Simulation summary

* silver copper indium telluride Ag₃CuIn₄Te₈ in #81, bismuth on the tellurium site (next to 1 Ag, 1 Cu and 2 In), 1 of 16 replaced: DFT (r2SCAN) a-axis lattice constant 6.413 Å, c 12.92 Å, ⟨d_NN⟩ (dopant site, 4-fold coordination) 2.812 Å, atomic volume change ΔΩ/Ω_0 0.284 %
* Ti-Ta-Ru-Al compound Ti₂TaRuAl₄ in #25, neutral aluminum vacancy (site 2 of 4), 32 atoms/cell: DFT (r2SCAN) average outward displacement of the defect's nearest neighbors -0.008 Å, maximum host-atom displacement 0.041 Å